Simulation summary

At the HSE06//r²SCAN+rVV10 level, a rearranged, initially bare monoclinic HfO2(001) surface in which 5.7 O atoms per nm² have each been replaced by 2 Cl (1.05 nm² surface cell) (remark: a rebuilt layer, which a real surface needn't reach) shows a shift of the vacuum level from the unmodified surface, relative to the potential deep in the slab of 0.40 eV.

According to ωB97M-V//ωB97X-D3(BJ), the gas-phase ligand exchange WH2Cp2 + Al(CH3)2Cl → WHCp2Cl + AlH(CH3)2 has an Eckart tunneling correction factor for the highest transition state at 100 °C of 1, an Eckart tunneling correction factor for the highest transition state at 200 °C of 1, an Eckart tunneling correction factor for the highest transition state at 300 °C of 1 and an Eckart tunneling correction factor for the highest transition state at 400 °C of 1.